{"compound": "ZnAl4As4Te", "space_group": "I-4", "method": "DFT-HSE06", "theoretical band gap [eV]": 2.1}
{"compound": "Na2La2Ag(BO3)3", "space_group": "Ima2", "method": "DFT-r2SCAN", "theoretical band gap [eV]": 3.5}
{"compound": "ZrTiFeNiSb2", "space_group": "I212121", "method": "DFT-HSE06", "theoretical band gap [eV]": 1.0}
{"compound": "NaCa6GdF16", "space_group": "Cm", "method": "DFT-r2SCAN", "theoretical band gap [eV]": 6.4}
{"compound": "Zn2InAl3Se8", "space_group": "P1", "method": "DFT-HSE06", "theoretical band gap [eV]": 2.9}
{"compound": "YCo2P2", "space_group": "I4/mmm", "method": "DFT-r2SCAN", "theoretical band gap [eV]": 0.0}
{"compound": "Mn3(BO3)2", "space_group": "Pnnm", "method": "DFT-HSE06", "theoretical band gap [eV]": 4.2}
{"compound": "DyGaO3", "space_group": "Ia-3", "method": "DFT-HSE06", "remark": "4f levels left out", "theoretical band gap [eV]": 5.1}